Simulation summary

| Crystal | Space group | Case | measured | Functional | Remark | Result |
|---|---|---|---|---|---|---|
| VRu3 | P-3m1, No. 164 | - | - | DFT-r2SCAN | - | bulk modulus 285 GPa |
| ordered TiGe0.5Si1.5 | Pmma, No. 51 | - | - | DFT-r2SCAN | - | volume 14.7 Å³ per atom |
| Ni8H7 | Fm-3m | - | - | DFT-r2SCAN | - | energy of formation 0.00 eV per atom |
| Fe3Ni20B6 | Fm-3m, No. 225 | - | - | DFT-r2SCAN | - | density 8.37 g/cm³; energy above competing phases -8 meV/atom; cohesive energy 5.21 eV/atom; states at Fermi level 0.52 per eV per atom |
| MgMn3Mo4O16 | Cm, No. 8 | - | - | r²SCAN+U | - | net moment 0.00 μB per atom |
| Mo2GaB2 | Cmmm, No. 65 | - | - | DFT-r2SCAN | - | volume 11.1 Å³ per atom |
| RuTa2O6 | P42/mnm, No. 136 | - | - | r²SCAN+U | - | shear modulus 86 GPa; Young's modulus 229 GPa |
| ZnMoTeO6 | P21212, No. 18 | - | density 5.412 g/cm³ (orthorhombic, from X-ray cell) | r²SCAN+rVV10 | - | density 5.52 g/cm³; energy above competing phases 13 meV/atom; cohesive energy 4.74 eV/atom |
| ZnSc2Se4 | P63mc, No. 186 | neutral vacancy on the selenium sublattice | - | r²SCAN+rVV10 | - | change of the net moment by a vacancy 0.00 μB |
| Cs2BaZn4Ga4Sb8O32 | P-4, No. 81 | - | - | DFT-r2SCAN | - | net moment 0.00 μB per atom |
| cubic double perovskite Ba2YNbO6 | - | - | - | DFT-r2SCAN | - | net moment 0.00 μB per atom |
| FeNi8Cu6 | P-3m1, No. 164 | - | - | DFT-r2SCAN | the magnetic order is undecided | largest atomic moment 2.90 μB; magnetisation 0.00 T; size of the spin polarisation at Fermi level 0.00 %; lead of parallel spins over the best other order 0.0 meV per magnetic atom |
| LuCuZn2O4 | P-3m1, No. 164 | (10-10)-oriented surface | - | DFT-r2SCAN | - | surface energy 1.02 J/m² |
| RbK2Pt8 | P63/mmc, No. 194 | (0001)-oriented surface, another cut | - | DFT-r2SCAN | - | surface energy 0.97 J/m² |
| Ca7BeMn8Te8O48 | P1, No. 1 | - | - | r²SCAN+U | - | volume 12.4 Å³ per atom |
| (NH4)4KMgZn6In2F21 | P1 | - | - | DFT-r2SCAN | - | depth of the self-trapped hole's level 3.06 eV; hole self-trapping energy 1.45 eV |